C10H12Br2CuN4O2 (space group P-1), at 1 GPa by rVV10 => net spin moment 0.03 μB per atom
ZrPd (space group P4/nmm, #129), keeping the NbPd lattice by r²SCAN => bulk modulus 211 GPa
ScPt2Cd (space group P4/mmm, #123) by PET-MAD-S 1.6 (machine-learned potential) => lowest zone-centre optic mode frequency (negative when imaginary) 78.56 1/cm
Sn2GeSi5 (space group Imm2) by r²SCAN => formation enthalpy 0.14 eV per atom
CrIr7 (space group Fm-3m), +3% biaxial strain in the (111) plane by PBEsol => mean in-plane stress (negative in compression) 20.14 GPa
K2ZrTaO6 (space group Fm-3m, #225) by r²SCAN => formation enthalpy -2.80 eV per atom
TiMnAg6 (space group P4/mmm) by r²SCAN => volume 17.3 Å3/atom
Bi4S3 (space group R-3m), on the lattice of Sb4S3 by rev-vdW-DF2 => near-Fermi-level density of states (DOS, window half-width ≈ 0.4 eV) 0.206 states/eV per atom
antifluorite Mg2C by rSCAN => theoretical electronic band gap 1.02 eV
MgPdRuGe2 (space group I-4m2, #119) by PBEsol => near-Fermi-level density of states (DOS, window half-width ≈ 0.2 eV) 0.449 states/eV per atom
Hf5TaAg2 (space group P-4m2, #115) by LDA => near-Fermi-level density of states (DOS, window half-width ≈ 0.2 eV) 0.969 states/eV per atom
C18H10Cl2As2 (space group P2_1/c, #14) by rVV10 => electron band mass 2.24 mₑ
VMnFeAl (space group F-43m, #216) by PBEsol => C12 151.6 GPa, C44 139.3 GPa, maximum spin magnetic moment on a single atom 0.804 Bohr magnetons, VRH Poisson's ratio 0.263, polycrystalline longitudinal sound velocity 7.608 km s⁻¹, aggregate shear-wave velocity VS 4.316 km s⁻¹
L12 TiPd3 (space group Pm-3m), +1.2% biaxial strain in the (111) plane by SevenNet-l3i5 (machine-learned potential) => energy difference ΔE with respect to the unstrained lattice 3.448 meV/atom, mean in-plane stress (negative in compression) 2.945 GPa
KCdCO3F (space group P-6m2, #187) by SCAN => electron band mass 0.43 mₑ
Sc4TiCd5 (space group P4/mmm, #123), under biaxial strain of +1% in the (110) plane by rMS-RPBEl => near-Fermi-level density of states (DOS, window half-width ≈ 0.2 eV) 0.797 states/eV per atom, spin polarization near the Fermi level 1.54 %, maximum spin magnetic moment on a single atom 0.935 Bohr magnetons
MgHf3C (space group Pm-3m, #221) by SCAN => reflectivity at 589 nm 45.54 %, index of refraction at 589 nm 3.326, imaginary refractive index (589 nm) 2.391, index of refraction at 193 nm 2.137, imaginary refractive index (193 nm) 1.589
PuPt (space group Pm-3m, #221) by MACE-MPA-0 (machine-learned potential) (remark: without LO-TO splitting) => highest Γ-point phonon frequency 83 1/cm
W5Te8 (space group C2/m) by PBEsol => near-Fermi-level density of states (DOS, window half-width ≈ 0.4 eV) 0.560 states/eV per atom
Hg3AsI3 (space group Pm) by r²SCAN => electron band mass 0.08 mₑ
PbGe2SSe2 (space group P3m1, #156) by HSE06 => theoretical electronic band gap 0.34 eV
CsCl-type SrTe, under an applied pressure of 3 GPa by rMGGAC => electron band mass 0.39 mₑ
TiMo3 (space group Fm-3m, #225), under an applied pressure of 5 GPa by SevenNet-0 (machine-learned potential) => volume 15.5 Å3/atom
PbRuO3 (space group Pnma, #62) by PET-OMat-S (machine-learned potential) => volume 12.6 Å3/atom